Simulation summary

compound & space group & system & functional & remark & result \\
\hline
ZnAl₂SeTe₃ & P1, no. 1 & - & HISS+SOC & - & volume 29.0 Å³ per atom \\
rhodium zinc silicide (Rh₂ZnSi) & P4/mmm, no. 123 & - & PBEsol+DMFT & - & largest lasting moment of a d shell in the paramagnet 0.031 μB; largest instantaneous moment of a d shell 1.116 μB; mass enhancement of the quasiparticles 1.079 \\
Pb₄MgTeSe₄ & I4/m, no. 87 & - & r²SCAN & - & density 7.426 g/cm³; mean distance to the nearest neighbour 2.892 Å; lattice constant a 9.714 Å; lattice constant c 6.144 Å; mean distance from the Mg site to its 6 nearest neighbours 2.905 Å \\
1T-SnS₂ & - & -0.8% [112̄0] uniaxial strain & PET-OMat-S+D3(BJ) (machine-learned potential) & - & volume 22.5 Å³ per atom \\
barium palladium hydride (BaPdH₆) & R3̄m, no. 166 & - & HSE06+BSE & - & refractive index at 589 nm with excitons 2.568 \\
Lu₂AsO₂ & I4/mmm, no. 139 & - & mBEEF & - & density of states within about 0.2 eV of the Fermi level 0.135 states/eV per atom \\
Sn₃S₄Se₂ & P3m1, no. 156 & - & r2SCAN+D3(BJ) & - & energy of formation -0.54 eV per atom \\
lead cadmium selenide (PbCd₄Se₅) & Imm2, no. 44 & - & PBEsol & - & mean electronic relative permittivity 7.687; long-wavelength refractive index (mean over directions) 2.773 \\
lithium cadmium gallium selenide (LiCd₂GaSe₄) & I4̄, no. 82 & - & r2SCAN+rVV10 & doubtful: it includes the strain energy of another functional's geometry & energy of formation -0.87 eV per atom \\
tungsten molybdenum nitride (WMoN₂) & Amm2, no. 38 & - & PET-OMat-S (machine-learned potential) & - & energy of formation -0.31 eV per atom \\
MgZnK2F6 & Fm-3m & - & PET-MAD-S 1.6 (machine-learned potential) & - & bulk modulus 82 GPa \\
Ca₄OS₃ & Pmn2₁, no. 31 & +3.6% shear deformation between [100] and [010] & PBEsol & without LO-TO splitting & top optical phonon 374 cm⁻¹ \\
Sr-Ag-Ga compound SrAg₂Ga & R3̄m, no. 166 & +0.8% [11̄00] uniaxial strain & HSE06 & - & lowest optical phonon at the zone centre (negative if imaginary) 43.82 cm⁻¹ \\
CaZnF5 & C2/c & - & PBEsol & without LO-TO splitting & top optical phonon 555 cm⁻¹ \\
tetragonal BaPbO3 & I4/mcm & - & r²SCAN & doubtful: the gap is so narrow that the bands may be crossed or inverted & calculated smallest direct gap 0.126 eV \\
hafnium tin antimonide (Hf₂SnSb₃) & P4̄m2, no. 115 & - & PBEsol & - & volume 23.1 Å³ per atom \\
yttrium selenide (Y₂Se₃) & R3̄c, no. 167 & - & HSE06 & - & bulk modulus 63 GPa \\
lithium silver chloride (Li₄AgCl₅) & R3m, no. 160 & +2% [11̄00] uniaxial strain & evGW0@r2SCAN & - & calculated band gap 5.51 eV \\
Ga₅AsSb₄ & I4̄m2, no. 119 & - & PBEsol & without LO-TO splitting & top optical phonon 238 cm⁻¹ \\
L12 NbRh₃ & - & - & MACE-MPA-0 (machine-learned potential) & without LO-TO splitting & top optical phonon 191 cm⁻¹ \\
V-Ni compound VNi₅ & C2/m, no. 12 & +1% [001] uniaxial strain & r²SCAN & - & density of states within about 0.2 eV of the Fermi level 0.994 states/eV per atom \\
Rh-Pt compound RhPt & R3̄m, no. 166 & - & WC & doubtful: it includes the strain energy of another functional's geometry & energy relative to the P4/mmm structure 10.51 meV/atom \\
CuPt-type InAlP₂ & - & at p = 1 GPa & PBEsol on HSE06 bands+SOC & doubtful & hole mobility at 300 K (along c) 63.51 cm²/(V s) \\
Pb5S3Se2 & Immm & - & MACE-MPA-0 (machine-learned potential) & - & bulk modulus 47 GPa \\
BaCu₂GeS₄ & P3₁21, no. 152 & - & r2SCAN+D3(BJ)-ATM & - & static permittivity 10.2 \\
COS & R3m, no. 160 & - & DSH & - & calculated smallest direct gap 8.817 eV \\
potassium mercury indium selenide (KHg₂InSe₄) & I222, no. 23 & - & AM05 & - & calculated smallest direct gap 1.576 eV \\
Sc-Pt-Pd-In compound ScPtPdIn & F4̄3m, no. 216 & -2.4% isotropic strain within the (111) plane & MACE-MPA-0 (machine-learned potential) & - & energy relative to the unstrained cell 15.98 meV/atom; mean in-plane stress, positive in tension -6.147 GPa \\
silver zinc vanadium telluride (Ag₂ZnVTe₄) & I4̄, no. 82 & - & HSE06 & - & volume 30.7 Å³ per atom \\
Mg4Zn4S7Se & P3m1 & - & PBEsol & - & volume 21.2 Å³ per atom \\
ScSbO₄ & Cmmm, no. 65 & +1.6% [010] uniaxial strain & RS-DDH & - & calculated band gap 3.90 eV \\
CuGeBiTe & R3m, no. 160 & - & LDA & without LO-TO splitting & top optical phonon 223 cm⁻¹ \\